Formula & Symmetry & System & Method & Remark & Result & lab value \\
\hline
BaZrSe3 & I4/mcm & - & N12 & - & C33 126.0 GPa; C44 17.61 GPa; Poisson's ratio (Hill) 0.312; v$_L$ (polycrystal) 4.154 km s⁻¹; transverse elastic wave velocity in the polycrystal 2.169 km s⁻¹; Debye temperature (elastic) 239.5 K & - \\
AlAu$_3$Sr$_2$Ge$_4$ & P$\bar{4}$m2 & +1.6% uniaxial strain along [001] & GGA-PBEsol & - & density of states within about 0.2 eV of the Fermi energy 0.298 states/eV per atom; strain energy E$_s$ 0.682 meV atom⁻¹; uniaxial stress (tension positive) 0.710 GPa & - \\
1T-PtSe2 & P-3m1 & - & r2SCAN+D3(BJ) & - & cell length a 3.733 Å; c 5.203 Å; ρ 9.336 g/cc; average nearest-neighbor distance 2.514 Å; minimum distance from Se to its nearest neighbors 2.514 Å; maximum distance from Se to its first-shell neighbors 2.514 Å & a = 3.728, c = 5.081 Å (Cd(OH)2 type, 293 K, X-ray powder diffraction), density = 9.53 g/cm³ \\
TiW2Ga3 & Cmmm & - & GGA-PBEsol & - & lowest Γ-point phonon frequency excluding acoustic modes (imaginary reported as negative) -28.63 cm⁻¹ & - \\
CuAgIrBr6 & R3 & -1.2% biaxial strain in the (0001) plane & PBEsol+DMFT & - & theoretical energy band gap 0.00 eV & - \\
Ru$_4$Cr & I4/m & - & DFT-LDA & - & theoretical energy band gap 0.00 eV & - \\
Bi$_2$HgSn$_2$ & I4/mmm & - & HSE & - & E$_{form}$ 0.13 eV atom⁻¹ & - \\
PbTaNO2 & P4mm & - & r²SCAN & - & E$_{form}$ -1.76 eV atom⁻¹ & - \\
ZnCd$_3$S$_3$Te & P3m1 & +1% uniaxial strain along [11-20] & r²SCAN & - & cell length a 4.175 Å; c 13.81 Å; ρ 4.956 g/cc; average nearest-neighbor distance 2.508 Å; minimum distance from Te to its nearest neighbors 2.750 Å; maximum distance from Te to its first-shell neighbors 2.817 Å & - \\
tellurium(VI) oxide (TeO$_3$) & P$\bar{4}$2$_1$c & at 2 GPa & r2SCAN+D3(BJ) & - & hole effective mass (harmonic mean over directions) 2.904 m_0 & - \\
h-zirconium ruthenium phosphide & P$\bar{6}$2m & +1% biaxial strain in the (11-20) plane, other dimensions held & GGA-PBEsol & doubtful: the average over energy may be far from the value at the Fermi level itself, and can even change the other way & density of states within about 0.2 eV of the Fermi energy 0.642 states/eV per atom & - \\
krypton (Kr) & P6$_3$/mmc & at 4 GPa & r2SCAN+D3(BJ) & - & m$_e$* 0.37 m_0 & Kr (solid, Fm-3m) at ambient pressure: electron mass = 0.5 m_e (from Wannier series of methyl iodide impurity, impurity absorption spectra) \\
Ir$_4$P$_4$Se$_3$S & R3 & - & PET-OMat-S (machine-learned potential) & - & atomic volume 16.4 Å^3/atom & - \\
BaYLiSe3 & P21/m & - & MACE-MPA-0 (machine-learned potential) & - & atomic volume 28.4 Å^3/atom & - \\
Ga$_5$Te$_6$ & C2/m & - & r2SCAN-L & - & atomic volume 26.5 Å^3/atom & - \\
GaCoLuO$_4$ & Cm & at 12 GPa & optPBE-vdW & - & magnetic moment 0.00 μ_B/atom & - \\